r2SCAN meta-GGA predicts that α-sodium aluminate (No. 166) (uniaxial strain ∥ [1-100]: +1%) (remark: without LO-TO splitting) has a highest-frequency Γ mode without LO–TO splitting of 677 cm^-1. DFT (PBE) predicts that PbSrHf2O6 (No. 25) ([010]–[100] shear strain: +0.75%) (remark: doubtful) has an electron effective mass m* of 1.07 m_e. DFT-LDA predicts that alpha-tin monoxide (No. 129) (ε_biax = -1.5% in the (001) plane) has an average DOS within approximately ±0.2 eV of the Fermi level of 0.050 states/eV per atom, an elastic strain energy of 4.439 meV per atom and an average in-plane stress (tensile positive) of -2.801 GPa. SCAN gives LiAuB2C2 (Imm2) (remark: doubtful: it includes the strain energy of another functional's geometry) a heat of formation of 0.0 eV atom⁻¹.